DFT results

At the DFT (r2SCAN) level, intermetallic RhPt6Au (C2/m, no. 12) shows a states at the Fermi level of 1.16 per eV per atom. According to r²SCAN+rVV10, strontium sulfide (Sr4S3) (R-3m, no. 166) (remark: metallic, and in good metals electrons carry most of the heat) has a bulk over shear modulus of 1.88, a longitudinal sound speed of 4.47 km/s, a transverse sound speed of 2.49 km/s, a mean sound speed of 2.77 km/s, a Debye temperature of 262 K and a minimum lattice thermal conductivity of 0.53 W/(m K). According to r²SCAN+U, chromium uranium fluoride (CrUF6) (C2/m, no. 12) has a mean Bader charge (Cr) of 1.70 e, a mean Bader charge (U) of 2.84 e and a mean Bader charge (F) of -0.76 e. At the DFT (r2SCAN) level, delafossite CuGaO2 shows an electrons per atom (filled shells, O 2p) of 5.0 and a band centre from the valence band top (filled shells, O 2p) of -4.91 eV.